First-principles data

hexagonal hafnium metal (space group P63/mmc, hexagonal), Cl in an interstitial position, under 1 bar each of HCl and H2, if no compound forms by r2SCAN (remark: not checked against measurements) => common logarithm of the equilibrium Cl-to-host atom ratio in solid solution at 100 °C -8.2, common logarithm of the equilibrium Cl-to-host atom ratio in solid solution at 400 °C -6.9, common logarithm of the equilibrium Cl-to-host atom ratio in solid solution at 800 °C -6.2
hexagonal niobium disilicide (space group P6222, hexagonal), Re_{i} diffusion by r2SCAN (remark: not checked against measurements) => migration barrier in all three dimensions 1.42 eV, highest saddle-point energy along the Re diffusion path relative to bulk Re 5.28 eV
TiN(111) with a full layer of O on the sites of the next N layer and H on one O in three, band of the antisymmetric deformation of CH3 bonded to Si (6 modes per cell) at the reacting site after the step O-H* + SiMe3(NMe2) → O-SiMe3* + HNMe2, 0.9 nm² cell by rev-vdW-DF2 (remark: not checked against measurements; an idealized termination; the product may have lower forms) => integrated IR absorption intensity per cell, polarised along the surface normal 11 km/mol
the reaction CH3CH2I* → CH3CHI* + H* on Rh(111) precovered with 9.9 F per nm², 1.01 nm² cell by rev-vdW-DF2 (remark: this method missed its lab check on clean surfaces' barriers; the clean surface's value is doubtful) => difference in gas-referenced transition-state energy between the covered and clean surfaces (covered − clean) 0.11 eV
hydrogen-terminated diamond(100) (2×1), a single H on every dimer atom, after 2.0 HCl per nm² have adsorbed, 1.01 nm² cell by r²SCAN+rVV10 (remark: a rebuilt layer, which a real surface needn't reach; from a provisional projection) => pre-modification mean ICOHP of the C-C back bonds that survive, at surface C that becomes bonded to 1 added Cl -10.07 eV, final-state average ICOHP of the unbroken back bonds to C of surface C atoms having 1 added Cl neighbors -10.09 eV
2H-aluminium nitride, interstitial Al, charge +3, Cs symmetry by RPBE at r²SCAN's lattice => defect bond length d_Al-N (shortest) 1.835 Å
indium gallium oxide (amorphous, 1 In per 5 Ga), O atom (bonded to 4 Ga at 1.95 to 2.11 Å), defect-free, quenched sample 5 by LAK on r²SCAN geometries (remark: such values missed their lab check; a learned potential made the glass) => C_Q (e²qQ/h) of ¹⁷O 2.77 MHz
homogeneous gas-phase protolytic reaction between CuCl and CH3CH2OH producing Cu(CH3CH2O) and HCl by collision-limit rate theory on ωB97M-V//ωB97X-D3(BJ) (remark: this method missed its lab check on rates; no saddle was found, and the real rate may be far lower; the pair may be trapped as a complex) => upper bound on log10(reaction probability per collision) at 100 °C (high-pressure limit) -17.7, upper bound on log10(reaction probability per collision) at 200 °C (high-pressure limit) -14.0, upper bound on log10(reaction probability per collision) at 300 °C (high-pressure limit) -11.5, upper bound on log10(reaction probability per collision) at 400 °C (high-pressure limit) -9.9
alpha-quartz SiO2 (space group P3221), C on Si's site next to S on O's site, in its lowest form at each charge by HSE06 (remark: the supercell may bias an open shell's anisotropy; its two charges lie on unlike sites or axes; not checked against measurements) => ε(+1/0) − E_VBM at ΔV/V = -1.5% (hydrostatic) 2.047 eV, ε(+1/0) − E_VBM at ΔV/V = +1.5% (hydrostatic) 2.090 eV, thermodynamic transition level ε(+1/0) relative to the valence band maximum under -2% biaxial strain in the (001) plane 2.028 eV, thermodynamic transition level (+1/0) relative to the valence band maximum, uniaxial stress along [100] giving -1% strain, energetically preferred orientation 2.065 eV, thermodynamic transition level (+1/0) relative to the valence band maximum, uniaxial stress along [100] giving +1% strain, energetically preferred orientation 2.098 eV
magnesium aluminium oxide spinel (space group Fd-3m, cubic), Sc substituting for Mg by r2SCAN => nearest-neighbour Sc–O distance, charge state +1 1.97 Å, Sc displacement from the ideal lattice site, charge state +1 0.00 Å
[V(H2PO4)(H2O)5]²⁺ dissolved in water, octahedral, triplet, ligand bound by 1 phosphoryl O, protonated at phosphoryl O ×2; ligand, in any protonation state: phosphate by B3LYP-D4/C-PCM with no outer waters => V–O bond length to the phosphoryl donor 1.928 Å, distance from V to the nearest coordinated water oxygen 2.031 Å, max. vanadium–water bond length r(V–O_w) 2.055 Å
hydroxylated α-Al2O3(0001) slab bearing 15.3 bridging OH per square nanometer of surface, band of the rock of CH3 bonded to Si (mixed with the bend of OH bonded to two Al; the highest in wavenumber of 3 such; 2 modes per cell) at the reacting site before the step O-SiMe3* + Al2Me6 → O-Al2Me5* + SiMe4 (earlier: SiMe3(NMe2) binds at O-H and loses NMe2 as HNMe2), 1.4 nm² cell by r²SCAN+rVV10 (remark: such values missed their lab check in r2SCAN+rVV10) => lowest harmonic frequency in the band 840 1/cm, highest harmonic frequency in the band 852 1/cm